DFT results

We ran rev-vdW-DF2 on Ni10SnSiSe4 [#65] (-0.8% uniaxial strain along [001]) and found that its computed band gap is 0.00 eV.